{"compound": "orthorhombic BaClSe", "space_group": "Immm, #71", "method": "PET-MAD-S 1.6 (machine-learned potential)", "remark": "without LO-TO splitting", "highest optical phonon frequency at Γ [cm⁻¹]": 276}
{"compound": "rhombohedral ordered Zr0.75Ti0.25Te2", "space_group": "R-3m, #166", "system": "at 1 GPa", "method": "r2SCAN", "computed bandgap energy [eV]": 0.00}